Calculated properties

Formula  System  Theory  Remark  Result
MoO2Cl2(ads) → MoOCl2(ads) + O(ads) on Mo(321) at a NH precoverage of 12.6 nm⁻²  surface cell area 1.11 nm²  harmonic transition-state theory on optB88-vdW//rev-vdW-DF2  the same calculation in rev-vdW-DF2 missed its lab check on clean surfaces' barriers; a bond is so stretched that an adsorbate may be little more than its pieces; it may split as it lands; the barrier may be far too high, as the path may not begin at the reactant's lowest pose; the layer rearranges into a higher form than its reference, and a lower one may exist; the barrier may be far too high, as the top wasn't joined to the reactant; no saddle, as the path falls straight to the products; may be too fast, as any rise to the separated fragments isn't counted  base-10 logarithm of the forward reaction rate constant in s⁻¹ at 200 °C 5.8; base-10 logarithm of the forward reaction rate constant in s⁻¹ at 300 °C 7.0; base-10 logarithm of the forward reaction rate constant in s⁻¹ at 400 °C 7.8
reaction Ru(C6H6)(tmm)* → Ru(tmm)* + C6H6* on Ru(0001) precovered with 10.1 O per nm²  1.59 nm² cell, tmm: trimethylenemethane  harmonic transition-state theory on r²SCAN+rVV10//rev-vdW-DF2  the same calculation in rev-vdW-DF2 missed its lab check on clean surfaces' barriers; the path may rise further; only an estimate, as no saddle converged; may be too fast, as any rise to the separated fragments isn't counted  base-10 logarithm of the forward reaction rate constant in s⁻¹ at 200 °C 4.8; base-10 logarithm of the forward reaction rate constant in s⁻¹ at 300 °C 6.2; base-10 logarithm of the forward reaction rate constant in s⁻¹ at 400 °C 7.2; log₁₀ of the reaction probability per gas-surface collision at 300 °C, without blocking by the layer -0.2